[RPBE//r²SCAN+rVV10] Si(100)(2×1)-Cl, one Cl atop each dimer atom, etch step (*Si)2SiCl2 + HCl(g) → (*Si)SiCl3 + *SiH (HCl breaking the Si-Si back bond; once the site has reacted with 1 Cl2), surface area of 1.18 nm² per cell (remark: r2SCAN+rVV10 missed its lab check on barriers; includes the strain of a crowded layer): activation barrier relative to the adsorbed state = 1.99 eV, relative energy of the transition state, with the separated reactants as zero = 2.07 eV, activation barrier in the reverse direction = 2.44 eV, maximum energy climb along the reaction path, from any state to a later one = 2.07 eV
[r²SCAN+rVV10] amorphous SiO2 with a surface OH concentration of 4.1 per nm², reaction O-H* + SiHMe(OEt)2 → O-SiHMe(OEt)* + EtOH (first ligand exchange), A = 1.45 nm² per surface cell (remark: this method missed its lab check on barriers; one patch of a glass that a learned potential made): activation barrier relative to the adsorbed state = 1.18 eV, ΔE‡ measured from the infinitely separated reactants = -0.07 eV, Eb,rev referenced to the adsorbed products = 1.18 eV
[RPBE//r²SCAN+rVV10] Si(001)-(2×1), otherwise clean, 1 subsurface Ge atom under the site, reaction GeH3* → GeH2* + H* (decomposition of an adsorbed fragment; the group's H moves to a surface Si atom that is two bonds from its site, and its Ge atom bonds to a surface Si atom that is three or more bonds from its site) at the two atoms of one dimer (Si-GeH3 and Si-H), A = 2.36 nm² per surface cell (remark: r2SCAN+rVV10 missed its lab check on barriers; a lower path may exist; other bonds change too; the saddle covers only part of the step; the saddle may be that of another motion): energy barrier = 1.19 eV
[optB88-vdW//r²SCAN+rVV10] OH-terminated amorphous HfO2 (6.7 OH nm⁻²), reaction OH* + MeSH → SMe* + H2O (MeSH = methanethiol), A = 1.19 nm² per cell (remark: r2SCAN+rVV10 missed its lab check on barriers; an unconfirmed saddle; one patch of a glass that a learned potential made; the saddle may be that of another motion): activation energy from the adsorbed state = 0.49 eV, transition-state level, with the zero of energy at the separated reactants = -0.39 eV
[optB88-vdW//r²SCAN+rVV10] bare W(110), reaction Al(iBu)3 → Al(iBu)2* + iBu* (Al(iBu)3 = triisobutylaluminium), 1.48 nm² cell (remark: r2SCAN+rVV10 missed its lab check on barriers): activation energy from the adsorbed state = -0.02 eV, transition-state level, with the zero of energy at the separated reactants = -2.56 eV
[r²SCAN+rVV10] β-Si3N4(0001) with 6.0 OH and 6.0 NH per nm², carrying the product of O-H* + MoOF4 → O-MoOF3* + HF, reaction MoOF3* + H2 → MoHOF2* + HF, A = 1.50 nm² per cell (remark: not checked against measurements; the precursor's own reaction is doubtful; the slab has a lower form): activation energy from the adsorbed state = 1.64 eV, transition-state level, with the zero of energy at the separated reactants = 1.54 eV, reaction energy from the separated reactants to the adsorbed products = 0.87 eV, overall reaction energy, separated reactants to separated products = 1.60 eV, ΔE, separated reactants → separated products, annealed surface = 1.47 eV, by-product desorption energy = 0.74 eV
[HSE06-D3(BJ)//r²SCAN+rVV10] clean Ge(001)-(2×1), reaction BH3(g) → BH2* + H* (dissociative adsorption) at the two atoms of one dimer (bare Ge and bare Ge), A = 2.56 nm² per surface cell (remark: r2SCAN+rVV10 missed its lab check on barriers): activation barrier relative to the adsorbed state = 0.14 eV, ΔE‡ measured from the infinitely separated reactants = -1.31 eV
[HSE06-D3(BJ)//r²SCAN+rVV10 with a ωB97M-V cluster correction] Si(001)-(2×1) with spectator H adatoms and a single C atom buried directly below the reaction site, reaction Cl* + H* → HCl(g) (recombinative desorption) at the two atoms of one dimer (Si-Cl and Si-H), A = 2.36 nm² per surface cell (remark: r2SCAN+rVV10 missed its lab check on barriers; no saddle was found): energy barrier = 3.24 eV
[r²SCAN+rVV10] bare rutile SnO2(110), reaction MoO2Cl2 → MoO2Cl* + Cl* (dissociative adsorption), 1.29 nm² cell (remark: this method missed its lab check on barriers; no saddle was found; sensitive to the slab's thickness; the barrier from the intact adsorbed state is unknown): reaction barrier referenced to the starting point of the path = 0.00 eV
[rev-vdW-DF2//r²SCAN+rVV10] amorphous Al2O3 with 7.2 OH per nm², reaction C2H5S2* + H* → ethanedithiol at a full inhibitor layer of 1,2-ethanedithiol (bound by ethanedithiol + OH* → C2H5S2* + H2O; 2.7 per nm²), 1.11 nm² cell (remark: r2SCAN+rVV10 missed its lab check on layers' densities and losses; one patch of a glass that a learned potential made; the reference surface relaxed to a lower form; the slab has a lower form): energy barrier = 0.27 eV, energy change of reaction, with the products still adsorbed = -0.03 eV, energy change of reaction, with the gaseous product released from the surface = 1.01 eV, by-product desorption energy = 1.04 eV
[r²SCAN+rVV10] clean (110) surface of InP, reaction H2S(g) → SH* + H* (dissociative adsorption; SH goes to the In atom and H to the P atom) at two bonded surface atoms (bare In and bare P), in-plane supercell area of 1.47 nm² (remark: this method missed its lab check on barriers): energy barrier relative to the adsorbed reactants = 0.86 eV, energy of the activated complex with the isolated reactants taken as zero = -0.03 eV, barrier ΔE‡ to the back reaction = 1.12 eV
[rev-vdW-DF2//r²SCAN+rVV10] uncovered Re(0001) surface, etch step SF6(g) → 3 F (each on 1 Re) + SF3 (near the surface, with no covalent bond to it), where the SF3 is held as a cation (SF6 breaking its S-F bond), surface area of 1.05 nm² per cell (remark: not checked against measurements): activation barrier relative to the adsorbed state = 0.06 eV, relative energy of the transition state, with the separated reactants as zero = -0.14 eV, activation barrier in the reverse direction = 2.85 eV, maximum energy climb along the reaction path, from any state to a later one = 0.06 eV
[r²SCAN+rVV10] bare TiN(100), reaction Ru(dmbd)(CO)3 → Ru(dmbd)(CO)2* + CO* (Ru(dmbd)(CO)3 = tricarbonyl(2,3-dimethylbutadiene)ruthenium) at a full inhibitor layer of acetylacetone (enol) (bound by Hacac → C5H7O2* + ½ H2; 3.4 per nm²), 1.78 nm² cell (remark: not checked against measurements; from a constrained structure, not a true saddle; its electronic state is in doubt): activation energy from the adsorbed state = 3.70 eV